According to spline MEAM (force field), the (110) surface of Mo (Im-3m) (11.1 Å film) has a surface formation energy of 2.6 J/m2. Measurements on Mo (Im-3m) find a mean surface energy of 1.96 J/m² (solid-vapor, at the melting point).